First-principles data

LaAuSe2 [C2/m, no. 12]; DFT-r2SCAN; static k value: 14
ZrTiCSe [R3m, no. 160]; DFT-r2SCAN; near-Fermi-level density of states (DOS, window half-width ≈ 0.2 eV): 0.185 states/eV per atom; mean Fermi speed: 3.251 10⁵ m/s
Ti4SiC2As [P-6m2, no. 187]; PET-OMat-S (machine-learned potential); single-crystal elastic constant C44: 132.8 GPa; isotropic Poisson ratio (VRH): 0.253; vL (polycrystal): 7.641 km/s; isotropic aggregate VS: 4.393 km/s; elastic Debye temperature θD: 615.2 K
In7Sn2 [P-31m]; r²SCAN+SOC; formation energy per atom: 0.0 eV/atom
SrCr2C2 [I4/mmm], -0.5% biaxial strain in the (001) plane; vdW-DF-cx; magnetic moment: 0.1 μ_B/atom
TaMoRu3Pt3 [P-6m2]; PET-OMAD-S (machine-learned potential); volume: 14 Å³ per atom
AuPd2Zn [I4/mmm, no. 139]; HSEsol; near-Fermi-level density of states (DOS, window half-width ≈ 0.2 eV): 0.198 states/eV per atom; mean Fermi speed: 11.46 10⁵ m/s
Fr2TlScCl6 [Fm-3m]; DFT-PBEsol (remark: without LO-TO splitting); highest Γ-point phonon frequency: 290 cm⁻¹